Calculated properties

Ge2 S1 Se1 in Pmn21 / rev-vdW-DF2 / longest distance from S to its first shell of neighbours: 2.497 Å
PbBF4I in F-43m / DFT (PBE) (remark: without LO-TO splitting) / top optical phonon: 988 cm⁻¹